Computed values

Crystal & System & Functional & Remark & a$_{armchair}$ [Å] & Lattice parameter in the zigzag direction [Å] & Thickness d (outermost atomic plane to outermost atomic plane) [Å] & Ferroelectric displacement of the metal atoms in the armchair direction [Å] & in-plane component of the 2D polarization [pC/m] & Z$_{eff}$ per metal atom over its polar displacement [e] \\
\hline
SnS-structured monolayer GeSe & relaxed from an initially polar configuration at a biaxial strain of -4% & DFT-PBEsol & not checked against measurements & 3.908 & 3.786 & 2.74 & 0.102 & 166 & 7.5 \\